Calculated properties

| formula | space group | system | method | remark | result |
|---|---|---|---|---|---|
| InGaZnO4 (IGZO) | R3m | [0001] axis strained by -3.6%, remaining dimensions unchanged | BLYP | - | energy relative to the unstrained structure 11.75 meV/atom; uniaxial tensile stress (negative in compression) -8.487 GPa |
| cubic perovskite SrNbO3 | - | under biaxial strain of -1.5% in the (110) plane | PET-OMat-S (machine-learned potential) | - | energy relative to the unstrained structure 5.240 meV/atom; mean in-plane stress (negative in compression) -4.169 GPa |
| PbSiGe2 | P3m1 | -1.5% uniaxial strain along [11-20] | SevenNet-l3i5 (machine-learned potential) | - | energy relative to the unstrained structure 1.007 meV/atom; uniaxial tensile stress (negative in compression) -0.769 GPa |
| CoNiSi4 | P4/mmm | +1.5% biaxial strain in the (001) plane | DFT-PBEsol | doubtful | energy relative to the unstrained structure 3.745 meV/atom |
| ordered BaZr0.5Ti0.5O3 | P4/mmm | under uniaxial strain of -3% in the [110] direction | DFT-PBEsol | - | energy relative to the unstrained structure 11.95 meV/atom; uniaxial tensile stress (negative in compression) -9.672 GPa |
| Mg3As2 (magnesium arsenide) | Pn-3m | biaxially strained by +2.4% in the (001) plane, cell otherwise fixed | DFT-r2SCAN | - | energy relative to the unstrained structure 10.70 meV/atom; mean in-plane stress (negative in compression) 2.899 GPa |
| CuGaSe2 | P4/mmm | +1.5% uniaxial strain along [001] | PET-MAD-S 1.6 (machine-learned potential) | - | energy relative to the unstrained structure 1.118 meV/atom; uniaxial tensile stress (negative in compression) 1.284 GPa |
| 3R-gallium selenide | - | biaxially strained by +2% in the (0001) plane, cell otherwise fixed | PBE+D3(BJ) | - | energy relative to the unstrained structure 6.296 meV/atom; mean in-plane stress (negative in compression) 2.159 GPa |
| rutile titanium dioxide | - | under biaxial strain of +1.5% in the (110) plane | DFT (LDA) | - | energy relative to the unstrained structure 8.464 meV/atom; mean in-plane stress (negative in compression) 9.069 GPa |
| TaTiRu2 | P4/mmm | +3% [110]/[001] shear strain | MACE-MPA-0 (machine-learned potential) | - | energy relative to the unstrained structure 2.936 meV/atom; shear stress 2.078 GPa |
| MnP-type NiSi | Pnma | -1% uniaxial strain along [010] | GFN1-xTB (tight binding) | doubtful: it relaxed to a cell whose proportions differ from the given one's by over 8% | energy relative to the unstrained structure 0.137 meV/atom; uniaxial tensile stress (negative in compression) -0.654 GPa |
| Li6NbAsO8 | P2 | [010] axis strained by +3%, remaining dimensions unchanged | DFT-PBEsol | - | energy relative to the unstrained structure 3.983 meV/atom; uniaxial tensile stress (negative in compression) 4.738 GPa |
| NbW2S5Se | - | freestanding sheet, +3% uniaxial strain along the shortest lattice vector | PET-OMat-S (machine-learned potential) | - | energy relative to the unstrained structure 8.380 meV/atom; 2D uniaxial stress σ (positive in tension) 2.865 N/m |
| ZnTe | F-43m | -0.5% biaxial strain in the (001) plane | PET-OMat-S (machine-learned potential) | - | energy relative to the unstrained structure 0.247 meV/atom; mean in-plane stress (negative in compression) -0.262 GPa |
| InAl2N3 | Cm | under biaxial strain of +1.6% in the (100) plane | PET-OMat-S+D3(BJ) (machine-learned potential) | - | energy relative to the unstrained structure 5.994 meV/atom; mean in-plane stress (negative in compression) 4.880 GPa |
| Au2AsPO8 | C2 | under biaxial strain of +1.5% in the (001) plane | DFT-PBE | - | energy relative to the unstrained structure 0.813 meV/atom; mean in-plane stress (negative in compression) 0.758 GPa |